First-principles data

crystal	theory	remark	maximum possible log10 k∞ at 200 °C, k∞ in s⁻¹	maximum possible log10 k∞ at 300 °C, k∞ in s⁻¹	maximum possible log10 k∞ at 400 °C, k∞ in s⁻¹
gas-phase reaction HfF4(NH2Me) → HfF4 + MeNH2	a collision-limit estimate on r2SCAN-D4//PBE0-D3(BJ)	not checked against measurements	5.5	7.6	9.1